Simulation summary

compound  symmetry  system  measured  method  remark  result
HfO2  Pca21  -  HfO2 (phase not stated): band gap = 5.68 eV (approximate value)  HSE06@PBE  -  theoretical E_gap 6.27 eV
ordered Hf₀.₅Ti₀.₅WMo  Imm2  -  -  PET-MAD-S 1.6 (machine-learned potential)  -  wavenumber of the lowest-lying optical phonon at the Brillouin zone centre (negative if imaginary) 129.6 cm-1
ScRe2SiC  Cmcm  -  -  DFT-PBEsol  -  density 10.29 g/cc; ⟨d_NN⟩ 2.167 Å; a-axis length 3.844 Å; unit cell dimension b 10.75 Å; c-axis lattice parameter 7.145 Å; average Sc-site bond length (4 nearest neighbors) 2.662 Å
ordered HfSi₀.₅Ge₀.₅O₄  P2/m  -  -  DFT-PBEsol  -  density 7.708 g/cc; ⟨d_NN⟩ 1.891 Å; a-axis length 4.586 Å; unit cell dimension b 2.996 Å; c-axis lattice parameter 9.185 Å; conventional unit-cell parameter β 91.38 deg
Co₂SiO₄  Fd3̄m  -1.5% biaxial strain in the (001) plane  unstrained Co2SiO4 (γ (spinel), Fd-3m): density = 5.173 g/cm³ (296 K, X-ray diffraction)  DFT-PBE  -  density 5.208 g/cc; ⟨d_NN⟩ 1.775 Å; shortest Si–neighbor distance in the first coordination shell 1.655 Å; maximum first-shell bond length around silicon 1.655 Å
α-quartz-type FePO₄  -  -  a = 5.048, c = 11.215 Å (rodolicoite), density = 3.05 g/cm³ (α, 298 K, average of five determinations, crystal structure)  DFT (r2SCAN)  not the ground state  a-axis length 5.045 Å; c-axis lattice parameter 11.26 Å; density 3.027 g/cc; ⟨d_NN⟩ 1.587 Å; minimum distance from Fe to any other atom 1.857 Å
Ba3SrNb2O9  P-3m1  +3% biaxial strain in the (0001) plane  -  DFT-PBE  -  reciprocal of the direction-averaged inverse hole effective mass 1.776 m0; half-trace of the in-plane stress tensor (compression negative) 4.992 GPa
Ni₃CoGeSi₃  Pm  -  -  MACE-MPA-0 (machine-learned potential)  -  isotropic shear modulus μ (Hill approximation) 75.45 GPa; Young's modulus (Voigt–Reuss–Hill average) 196.3 GPa
Sc2AgSnN4  P-6m2  -  -  DFT-PBEsol  -  density 5.662 g/cc; ⟨d_NN⟩ 2.130 Å; a-axis length 3.661 Å; c-axis lattice parameter 9.411 Å; average Sn-site bond length (5 nearest neighbors) 2.135 Å
ordered Sc₀.₄In₀.₂Al₀.₄N  I4/mmm  -  -  MACE-MPA-0+D3(BJ) (machine-learned potential)  -  isotropic shear modulus μ (Hill approximation) 138.9 GPa; Young's modulus (Voigt–Reuss–Hill average) 342.6 GPa; elastic modulus C11 424.3 GPa; elastic modulus C12 89.57 GPa; elastic modulus C13 126.6 GPa; elastic modulus C33 390.4 GPa
Zn2GaSc3O8  R-3m  -  -  DFT-PBEsol  -  conduction-band effective mass 0.32 m0
Ru₂LaP₂  I4/mmm  -  -  DFT-PBE  -  N(E) within ~0.2 eV of E_F 0.533 states/eV per atom; free-carrier plasma energy averaged over all directions 4.273 eV; ab-plane unscreened plasma frequency 3.682 eV; intraband plasma frequency ω_p (E ∥ c) 5.259 eV; direction-averaged resistivity scaling figure of merit (ρ_0λ) 13.85 10⁻¹⁶ Ω m²; in-plane ρλ product 19.62 10⁻¹⁶ Ω m²